Simulation summary

As1 Rh1 S1 (P2$_1$3, no. 198), (001) surface, 8.6 Å film | PBEsol | conduction band minimum below the vacuum level 4.9 eV
Ge1 Te2 (C2/c, no. 15), (001) surface, 14.4 Å film | r2SCAN | conduction band minimum below the vacuum level 4.9 eV
F6 Ir1 K1 (R-3m, no. 166), (11-20) surface, 11.4 Å film | HSE06 | conduction band minimum below the vacuum level 7.0 eV
I1 O3 Rb1 (Pmn2$_1$, no. 31), (110) surface, 10.9 Å film | r2SCAN | conduction band minimum below the vacuum level 2.4 eV
Bi1 Br1 Se1 (P3m1, no. 156), nanosheet, 4 layers | sX-LDA (remark: doubtful) | conduction band minimum below the vacuum level 4.8 eV
Ni1 Pt1 S4 (P2/m, no. 10), nanosheet, 1 layer | HSE06+D3(BJ) | conduction band minimum below the vacuum level 5.3 eV
Al3 As3 In1 P1 (P3m1, no. 156), (11-20) surface, 8.1 Å film | r2SCAN+D3(BJ) | conduction band minimum below the vacuum level 3.7 eV
W4SnS10 (Cm), sheet, 1 layer | r2SCAN+D3(BJ) | conduction band minimum below the vacuum level 5.5 eV
Be1 Cd1 S1 Se1 (P3m1, no. 156), (11-20) surface, 17.1 Å film | PBEsol | conduction band minimum below the vacuum level 3.8 eV
Be1 Cd1 Se2 (I-42d, no. 122), (110) surface, 6.0 Å film | LDA | conduction band minimum below the vacuum level 4.0 eV
FrNaH2 (P4/nmm), (100) surface, 13.5 Å film | PBEsol | conduction band minimum below the vacuum level 1.2 eV
Bi2 Co2 Sc1 Ta1 (Pmn2$_1$, no. 31), (010) surface, 8.6 Å film | HSE06 | conduction band minimum below the vacuum level 3.8 eV
Pb2 S3 Sn1 (Immm, no. 71), (100) surface, 4.1 Å film | TASK | conduction band minimum below the vacuum level 2.3 eV
Au1 Cs1 Se1 Te2 (C2/c, no. 15), (100) surface, 9.7 Å film | EV93 | conduction band minimum below the vacuum level 3.4 eV
InBiS (C2/m), sheet, 5 layers | optB88-vdW | conduction band minimum below the vacuum level 4.3 eV
Cl1 Hg1 Tl1 (P4/nmm, no. 129), (100) surface, 10.9 Å film | TASK | conduction band minimum below the vacuum level 2.8 eV
C2 Sc1 Se2 Y3 (P3m1, no. 156), (11-20) surface, 7.3 Å film | HISS | conduction band minimum below the vacuum level 2.2 eV
Ba1 O6 Ta2 (P-31m, no. 162), (11-20) surface, 5.3 Å film | HSE06 | conduction band minimum below the vacuum level 1.5 eV
stannite Cu$_2$CdGeS$_4$, (100) surface, 13.6 Å film | HSE06 | conduction band minimum below the vacuum level 5.0 eV
Br1 H1 Hf1 Se1 (R3m, no. 160), nanosheet, 1 layer | LDA (remark: doubtful) | conduction band minimum below the vacuum level 4.3 eV
Mg2 S1 Te1 (I-42d, no. 122), (110) surface, 6.4 Å film | r2SCAN | conduction band minimum below the vacuum level 2.9 eV
Cd2 Se1 Te1 (Cm, no. 8), (010) surface, 11.1 Å film | r2SCAN | conduction band minimum below the vacuum level 4.0 eV
Br6 Hg2 Na1 Rb1 (R-3, no. 148), (11-20) surface, 10.7 Å film | r2SCAN (remark: doubtful: the cells may differ in a second way, such as a distortion that only some of them made, so their differences needn't come from the stated change) | conduction band minimum below the vacuum level 3.9 eV
Cl5 Cs2 Tl1 (I4mm, no. 107), (100) surface, 19.3 Å film | PBEsol | conduction band minimum below the vacuum level 4.9 eV